| Formula | Space group | System | Theory | Remark | Result |
|---|---|---|---|---|---|
| ordered Sc0.6In0.4N | I4/mmm, no. 139 | -0.75% biaxial strain in the (110) plane | MACE-MPA-0 (machine-learned potential) | - | E_strain 1.380 meV/atom; average in-plane stress (tensile positive) -2.476 GPa |
| NbP | I41md, no. 109 | +0.8% biaxial strain in the (001) plane | DFT (PBEsol) | - | E_strain 2.368 meV/atom; average in-plane stress (tensile positive) 3.276 GPa |
| Co2Ag2In3Al3 | Pm | -4.5% biaxial strain in the (001) plane | vdW-DF-C09 | doubtful | E_strain 30.22 meV/atom |
| ZnO | P42/mnm | +1% biaxial strain in the (001) plane, other dimensions held | DFT (PBE) | - | E_strain 1.658 meV/atom; average in-plane stress (tensile positive) 2.294 GPa |
| ordered Ge0.625Si0.375 | P3m1, no. 156 | -0.8% uniaxial strain along [1-100] | SevenNet-0 (machine-learned potential) | - | E_strain 0.327 meV/atom; uniaxial stress (tension positive) -0.595 GPa |
| rutile MgF2 | P42/mnm, no. 136 | -3% uniaxial strain along [100] | DFT (PBEsol) | - | E_strain 2.447 meV/atom; uniaxial stress (tension positive) -2.101 GPa |
| ordered Zr0.25Ti0.75N | C2/m, no. 12 | -1.5% uniaxial strain along [001] | GFN1-xTB (tight binding) | - | E_strain 1.953 meV/atom; uniaxial stress (tension positive) -4.662 GPa |
| ZnSiO3 | Imm2 | +2.4% uniaxial strain along [100] | SevenNet-l3i5+D3(BJ) (machine-learned potential) | - | E_strain 5.562 meV/atom; uniaxial stress (tension positive) 8.254 GPa |
| In3Ga2P5 | R3m | -4.5% biaxial strain in the (0001) plane, other dimensions held | SevenNet-0 (machine-learned potential) | - | E_strain 47.12 meV/atom; average in-plane stress (tensile positive) -7.544 GPa |
| Al5PAs2Sb2 | Cm | +1.2% uniaxial strain along [001] | PET-MAD-S 1.6 (machine-learned potential) | - | E_strain 1.227 meV/atom; uniaxial stress (tension positive) 1.336 GPa |
| TiO2 | Fd-3m, no. 227 | -1.6% uniaxial strain along [001] | DFT (PBE) | - | E_strain 0.732 meV/atom; uniaxial stress (tension positive) -0.534 GPa |
| AlInGa2As4 | P-4m2 | -2.25% uniaxial strain along [110], other dimensions held | MACE-MPA-0 (machine-learned potential) | - | E_strain 3.365 meV/atom; uniaxial stress (tension positive) -1.974 GPa |
| MgCd2S3 | P63mc | -1% biaxial strain in the (10-10) plane | r2SCAN meta-GGA | - | E_strain 1.391 meV/atom; average in-plane stress (tensile positive) -0.807 GPa |
| ordered Ba0.5Sr0.5HfO3 | P4/mmm, no. 123 | +1.2% shear strain between [110] and [001] | r2SCAN meta-GGA | - | E_strain 0.595 meV/atom; shear stress 1.129 GPa |
| rock salt AgCl | - | +0.8% uniaxial strain along [001] | GFN1-xTB (tight binding) | - | E_strain 0.339 meV/atom; uniaxial stress (tension positive) 0.625 GPa |
| Sn3Ge5C2 | Imm2 | -1.5% biaxial strain in the (001) plane | DFT (PBE) | - | E_strain 3.827 meV/atom; average in-plane stress (tensile positive) -1.814 GPa |
| TaFeP2I2 | P-6m2, no. 187 | +1.6% biaxial strain in the (0001) plane | PBE+D3(BJ) | doubtful | E_strain 5.084 meV/atom |
| Co6Pd | C2/m | -1.2% biaxial strain in the (001) plane | MEAM (force field) | - | E_strain 3.920 meV/atom; average in-plane stress (tensile positive) -4.437 GPa |
| Zr5Hf2CN6 | Cm, no. 8 | +2.4% biaxial strain in the (001) plane, other dimensions held | PET-OMat-S (machine-learned potential) | - | E_strain 23.01 meV/atom; average in-plane stress (tensile positive) 12.09 GPa |
| AlYO3 | R-3c, no. 167 | +2% biaxial strain in the (0001) plane | PET-MAD-S 1.6 (machine-learned potential) | - | E_strain 12.42 meV/atom; average in-plane stress (tensile positive) 9.508 GPa |
| 4H-Ge | P63/mmc, no. 194 | +1.5% biaxial strain in the (0001) plane | DFT (PBEsol) | - | E_strain 3.681 meV/atom; average in-plane stress (tensile positive) 2.016 GPa |
| ordered Ba0.5Sr0.5TiO3 | Fm-3m, no. 225 | +4.5% biaxial strain in the (001) plane, other dimensions held | rigid-ion Morse (force field) | - | E_strain 49.56 meV/atom; average in-plane stress (tensile positive) 12.53 GPa |
| Mn4Te3Se | R-3m | -0.75% uniaxial strain along [0001] | MACE-MPA-0 (machine-learned potential) | - | E_strain 0.231 meV/atom; uniaxial stress (tension positive) -0.426 GPa |
| NbTaYLaO8 | P2, no. 3 | +1.5% biaxial strain in the (001) plane, other dimensions held | CHGNet 0.3.0+D3(BJ) (machine-learned potential) | - | E_strain 4.703 meV/atom; average in-plane stress (tensile positive) 3.565 GPa |